We ran r2SCAN on a (21-30) slab of CaBe5P4 (space group P6_3mc, hexagonal) and found that its ionization potential (IP) is 4.23 eV.